{"formula": "SnInAu8Pd2", "sg": "P-1, triclinic", "xc": "PET-OMat-S (machine-learned potential)", "K0 [GPa]": 122}
{"formula": "Zn4STe3", "sg": "I-42m, tetragonal", "xc": "PET-MAD-S 1.6 (machine-learned potential)", "K0 [GPa]": 52}
{"formula": "HfZr2Co4Si4", "sg": "Imm2", "xc": "MACE-MPA-0 (machine-learned potential)", "K0 [GPa]": 194}
{"formula": "Zr3Ti3CoSeS", "sg": "P-6", "xc": "r2SCAN meta-GGA", "K0 [GPa]": 144}
{"formula": "Sn2TeSe6", "sg": "C2/m, monoclinic", "xc": "PET-OMat-S+D3(BJ) (machine-learned potential)", "K0 [GPa]": 35}
{"formula": "In2Ba3Ge2", "sg": "Immm, orthorhombic", "xc": "PET-MAD-S 1.6 (machine-learned potential)", "K0 [GPa]": 34}
{"formula": "AgPt8", "sg": "P-31m, trigonal", "xc": "DFT (PBEsol)", "K0 [GPa]": 267}
{"formula": "Hf2C", "sg": "P-3m1, trigonal", "xc": "DFT (PBEsol)", "K0 [GPa]": 142}
{"formula": "Hg4ZnSeTe4", "sg": "P1, triclinic", "xc": "PET-OMat-S+D3(BJ) (machine-learned potential)", "K0 [GPa]": 42}
{"formula": "Cu4Sb4SeS3Te4", "sg": "Pm, monoclinic", "xc": "MACE-MPA-0+D3(BJ) (machine-learned potential)", "K0 [GPa]": 42}
{"formula": "In2MgP2", "sg": "P6_3/mmc, hexagonal", "xc": "DFT (PBEsol)", "K0 [GPa]": 62}
{"formula": "GaB5N6", "sg": "P-62m, hexagonal", "xc": "rev-vdW-DF2", "K0 [GPa]": 129}